Formula; Symmetry; Case; Method; Remark; Result; observed
HgTcF6; C2/m; -; BEEF-vdW; doubtful: the cells may be in different spin or electronic states, so their differences needn't come from the stated change; calculated band gap Eg 0.00 eV; -
stannite CdCu2GeTe4; -; Sn incorporated on the Te sublattice, substitution level 1/16; HSE06; -; calculated E_gap (HOMO-LUMO) 0.000 eV; -
V3PO7; R3m; -; PBEsol; -; min. optical phonon freq. at Γ (imag. as negative) -80.72 cm-1; -
Sr2HgAsSb; Cmc21; (100) surface, 4.6 Å film; PBEsol; -; ionization energy 3.39 eV; -
Sb4Te2S; R-3m; neutral Sb-on-S antisite defect, 28 atoms per supercell, pure elements as reference; r²SCAN+D3(BJ); -; E_form 1.14 eV; -
Co6Cu; C2/m; (001) surface, 7.3 Å film; PBEsol+SOC; -; "density of electronic states g(E) within roughly 0.2 eV on either side of the Fermi level 1.038 states/eV per atom; largest local magnetic moment (spin contribution) 1.796 Bohr magnetons; maximum absolute site-resolved orbital moment m_orb 0.104 Bohr magnetons"; -
Cd2Zn2STe3; Cmm2; -; LDA; doubtful: it includes the strain energy of another functional's geometry; Cd4STe3–Zn4STe3 mixing energy (P-43m endmembers as reference) 10.71 meV atom⁻¹; -
A15 InNb3; -; -; HSE06; -; density of electronic states g(E) within roughly 0.4 eV on either side of the Fermi level 1.062 states/eV per atom; -
Ga2Ru4Sc3Hf3; I4/mmm; -; r²SCAN+SOC; -; calculated band gap Eg 0.00 eV; -
PdCoRh2Sc4; R-3m; (10-10)-oriented surface, 3.9 Å slab; HISS; -; density of electronic states g(E) within roughly 0.2 eV on either side of the Fermi level 0.437 states/eV per atom; -
WScF6; Fm-3m; -; mBEEF; -; density of electronic states g(E) within roughly 0.4 eV on either side of the Fermi level 0.949 states/eV per atom; -
Pt5Al; C2/m; (100) surface, 22.9 Å film; r²SCAN+SOC; -; density of electronic states g(E) within roughly 0.2 eV on either side of the Fermi level 0.734 states/eV per atom; -
InMg7; Fm-3m; Ga incorporated on the In sublattice, substitution level 1/8; PBEsol; -; energy of substitution 0.12 eV; -
Sc2AsTe; R-3m; Br incorporated on the Te sublattice, substitution level 1/7; r²SCAN+SOC; doubtful: it includes the strain energy of another functional's geometry; energy of substitution 0.10 eV; -
chalcopyrite GaCuS2; -; -; r2SCAN; -; "a 5.319 Å; c-axis length 10.51 Å"; a = 5.36 Å (298 K)
BiAuMgTe3; P2_1/m; Cd incorporated on the Mg sublattice, substitution level 1/4; r2SCAN; -; energy of substitution 0.87 eV; -